First-principles data

a-InGaZnO4, O atom (bonded to 1 In and 2 Ga; 3.85 Å from the defect) at an O vacancy (charge 0; the missing O was bonded to 1 In, 1 Ga and 2 Zn; nearest metals In at 1.7 Å, Ga at 1.7 Å, Zn at 2.4 Å, Zn at 2.8 Å and In at 3.6 Å) by DFT (r2SCAN) (remark: not checked against measurements; a learned potential made the glass; with the core hole its sign may differ) → initial-state O 1s core-level binding energy shift relative to the O average in the defect-free film 0.02 eV, initial-state oxygen 1s core-electron binding energy minus that of the same atom without the defect -0.06 eV